DFT results

According to HSE, hexagonal Al3 Co1 Ge2 Sc3 (P-62m) (biaxially strained by +0.5% in the (10-10) plane) has a computed band-gap energy of 0.00 eV.
According to DD-r²SCANH, trigonal caesium hexafluorohafnate (P-3m1) (same cell size and shape as Fr2HfF6) has a computed band-gap energy of 12.76 eV.
At the SG4 level, tetragonal Ge1 Sc2 Si2 (P4/mbm) (remark: doubtful) shows a N(E) within ~0.2 eV of EF of 0.423 states/eV per atom.
According to GGA-PBEsol, tetragonal Ba1 Ru2 Sb2 (I4/mmm) (remark: without LO-TO splitting) has a top zone-centre optical mode of 244 cm^-1.
According to SevenNet-l3i5 (machine-learned potential), tetragonal Cd1 Mg1 N4 Pb2 (I-4) has an enthalpy of formation of 0.37 eV/atom.
According to GGA-PBEsol, trigonal As2 Ca2 Sr1 (P-3m1) (biaxially strained by -2.4% in the (0001) plane) (remark: without LO-TO splitting) has a top zone-centre optical mode of 229 cm^-1.
According to r²SCAN+rVV10, monoclinic Al1 C1 Fe2 La2 Si1 (Cm) has an enthalpy of formation of -0.36 eV/atom.
At the SG4 level, Ba4Pt (Pm-3m) (remark: without LO-TO splitting) shows a top zone-centre optical mode of 97 cm^-1.
At the rev-vdW-DF2 level, Ga2TeSe (R3m) (remark: doubtful: the gap is so narrow that the bands may be inverted) shows an electron effective mass m* of 0.09 m_e.
At the PET-MAD-S 1.6 (machine-learned potential) level, Cu2ZnSnSe3Te (Cm) (+1.2% biaxial strain in the (001) plane) shows a volume of 24.7 Å³ per atom.
According to TPSS, wolframite-type scandium orthotantalate (P2/c) (remark: doubtful: it includes the strain energy of another functional's geometry) has an enthalpy of formation of -3.22 eV/atom.
At the PET-OMAD-S (machine-learned potential) level, monoclinic Pb5 Se6 Sr1 (C2/m) (external pressure of 1.5 GPa) (remark: without LO-TO splitting) shows a top zone-centre optical mode of 149 cm^-1.
According to GGA-PBEsol, IrSi (P4/nmm) has an enthalpy of formation of -0.52 eV/atom. Experiment gives IrSi (Pnma) a formation enthalpy of -0.661 eV/atom (298 K).
At the r²SCAN level, rhombohedral La2 O6 Pd1 Zn1 (R-3) shows a volume of 12.4 Å³ per atom.
According to r²SCAN, rhombohedral Al1 B4 N5 (R3m) (biaxially strained by +0.5% in the (0001) plane) has a computed minimum vertical band gap of 4.743 eV.
According to HSE, tetragonal As2 Ga4 P1 Sb1 (P-4m2) has a computed minimum vertical band gap of 1.177 eV.
According to r²SCAN+rVV10, hexagonal Pb1 Se2 Sn1 (P6_3mc) has an enthalpy of formation of -0.41 eV/atom.
According to GGA-PBEsol, monoclinic Al4 In1 Sb5 (Cm) (same cell size and shape as GaAl4Sb5) (remark: without LO-TO splitting) has a top zone-centre optical mode of 327 cm^-1.
According to vdW-DF2, cubic Rh1 Sn2 (Fm-3m) has a lowest optical phonon frequency at Γ (imaginary shown as negative) of 110.0 cm^-1.
At the GGA-PBEsol level, orthorhombic As3 Ga3 N1 Sb1 (Amm2) (same cell size and shape as Ga3AlNAs3) shows a N(E) within ~0.2 eV of EF of 0.323 states/eV per atom.
According to GGA-PBEsol, rhombohedral Cd3 Hg1 Mg1 Te5 (R3m) has an electron effective mass m* of 0.04 m_e.
According to GGA-PBEsol, Cr2AlB (P63/mmc) (+1.6% uniaxial strain along [11-20], other dimensions held) (remark: without LO-TO splitting) has a top zone-centre optical mode of 727 cm^-1.
According to r²SCAN, HfCuSn (F-43m) has a volumetric mass density of 10.24 g/cc, an average distance from each atom to its closest neighbor of 2.668 Å, a cell length a of 6.162 Å and a mean distance between the copper site and the 8 closest atoms of 2.668 Å.
According to LDA, B1 indium mononitride (uniaxial [111] strain of +1%) (remark: doubtful: the gap is so narrow that the bands may be crossed or inverted) has a computed minimum vertical band gap of 0.905 eV. Measurements on unstrained InN (wurtzite, P63mc) find a band gap of 0.67 eV (300 K).